{"compound": "HfSiO4", "space_group": "I41/amd", "system": "Gd on Si's site", "method": "DD-RSH-CAM", "shortest Gd–O bond length, q = +3 [Å]": 2.00, "off-center displacement of Gd (charge state +3) [Å]": 1.52, "shortest Gd–O bond length, q = +2 [Å]": 2.05, "off-center displacement of Gd (charge state +2) [Å]": 1.37, "shortest Gd–O bond length, q = +1 [Å]": 2.04, "off-center displacement of Gd (charge state +1) [Å]": 0.66}
{"compound": "AbbA-BccB-CaaC-AbbA-BccB-stacked 5-layer GaS", "system": "stacking order: bottom → top, anions: uppercase", "method": "rev-vdW-DF2", "remark": "not checked against measurements; this method probably binds layers somewhat too strongly", "areal binding energy per interlayer interface [meV Å⁻²]": 15.92}
{"compound": "interstitial H in amorphous In-Ga oxide (In:Ga = 1:5)", "system": "180-atom sample no. 2, Fermi level at the conduction band minimum, against ½H2", "method": "HISS", "remark": "a learned potential made the glass; the activation energy is too high, to judge by measurements", "formation energy of the most stable site plus percolation barrier for migration, charge +1 [eV]": 1.14}
{"compound": "H adatom on Co/Si-terminated CoSi(100) at an initial P coverage of 5.1 nm⁻²", "system": "surface cell area 1.56 nm²", "method": "optB88-vdW//rev-vdW-DF2", "remark": "the same calculation in rev-vdW-DF2 missed its lab check on clean surfaces", "energy of formation from H2(g) [eV]": -0.15}
{"compound": "reaction SiH3CH3* → CH3* + SiH3* on Si-terminated MnP-type RhSi(011) (axes b < a < c) precovered with 20.2 Rh per nm²", "system": "surface cell area 1.58 nm²", "method": "harmonic transition-state theory on RPBE//rev-vdW-DF2", "remark": "it may split as it lands; the path may rise further; only an estimate, as no saddle converged; further bonds break past the saddle", "log10 of the rate constant of the forward reaction in s⁻¹ at 200 °C": 11.7, "log10 of the rate constant of the forward reaction in s⁻¹ at 300 °C": 11.8, "log10 of the rate constant of the forward reaction in s⁻¹ at 400 °C": 11.9}
{"compound": "NiAl", "space_group": "Pm-3m", "system": "Ru-O pair (Ru on Ni's site and O off-centre on a vacant Ni site), CsCl type structure, 108-site supercell", "method": "DFT (r2SCAN)", "remark": "not checked against measurements; may include binding to the vacancy beside O; only an order of magnitude, with no vibrational entropy", "log₁₀ Keq for the pairing reaction X + Y ⇌ XY at 100 °C (dilute limit, concentrations normalized per host atom)": 2.7, "log₁₀ Keq for the pairing reaction X + Y ⇌ XY at 400 °C (dilute limit, concentrations normalized per host atom)": 2.1}
{"compound": "hydrogen interstitial defect in a-In-Mg-O, In/Mg = 5/1", "system": "charge state +1, H forms a hydroxyl on an O with three In neighbours (2.16, 2.19, 2.21 Å), nearest other O 1.6 Å from H", "method": "DFT (r2SCAN)", "remark": "a learned potential made the glass; this method's wavenumbers just missed their lab check", "harmonic wavenumber of the O–H stretching mode [cm⁻¹]": 2853, "r(O–H) [Å]": 1.007, "Bader atomic charge of H [e]": 0.62}
{"compound": "amorphous In-Ga-Zn-O (In:Ga:Zn = 2:1:2)", "system": "O atom (bonded to 1 In and 3 Zn; 2.31 Å from the defect) at an O vacancy (charge 0; the missing O was bonded to 1 Ga and 3 Zn; nearest metals Zn at 1.2 Å, Ga at 1.9 Å, Zn at 2.3 Å, Zn at 2.6 Å and Zn at 3.6 Å)", "method": "HSE06 on r2SCAN geometries", "remark": "such values missed their lab check; a learned potential made the glass", "C_Q(¹⁷O) [MHz]": 2.46}